DFT results

rutile TiO$_{2}$ [P4$_{2}$/mnm], Ga atom occupying a Ti lattice site, charge +1, spin 1, about Cs symmetry, nucleus: Ti with 6 O at 1.83 to 2.13 Å, 2.12 Å from the atom with the most spin / HSE06 / isotropic ⁴⁷Ti hyperfine coupling a 3.24 MHz / axial ⁴⁷Ti hyperfine coupling b (A∥ = a + 2b) -0.07 MHz / quadrupole coupling eQVzz/h of ⁴⁷Ti 17.4 MHz / field-gradient asymmetry η 0.67 / net spin on the atom (in its Voronoi cell) -0.036 electrons / net s spin on the atom (in its PAW sphere) -0.002 electrons